The (11-20) surface of magnesium cadmium telluride MgCdTe2 [No. 160] (9.2 Å film) was studied in hybrid DFT (HSE06), where its calculated band gap equals 2.69 eV.

The (010) surface of Ag5In2Sn2 [P-1] (10.2 Å film) was studied in hybrid DFT (HSE06), where its calculated band gap equals 0.00 eV.

Within hybrid DFT (HSE06), the (1 1 0) surface of Mg2Sc2Cu intermetallic [No. 139] (9.2 Å film) is found to have a calculated band gap of 0.00 eV.

Within hybrid DFT (HSE06), the (1 0 0) surface of BaCaPb intermetallic [No. 62] (8.8 Å film) (remark: doubtful: the cells may differ in a second way, such as a distortion that only some of them made, so their differences needn't come from the stated change) is found to have a calculated band gap of 0.00 eV.

Within hybrid DFT (HSE06), the (100) surface of BaSrAu4 [Immm] (4.7 Å film) is found to have a calculated band gap of 0.00 eV.

Within HISS, Sc4AsPSb2 [No. 123] is found to have a calculated band gap of 0.00 eV.

The (1 1 0) surface of titanium telluride Ti5Te4 [No. 87] (21.4 Å film) was studied in HISS, where its calculated band gap equals 0.00 eV.

Within DFT (r2SCAN), the (110) surface of Hf2CrIn [P4/mmm] (4.6 Å film) is found to have a calculated band gap of 0.00 eV.